First-principles data

Formula & Space group & Method & Cell volume per atom [Å³ per atom] \\
\hline
LaPdSi & No. 109 & MS1 & 22.2 \\
Ti5MoAl2C4 & No. 164 & r²SCAN & 12.6 \\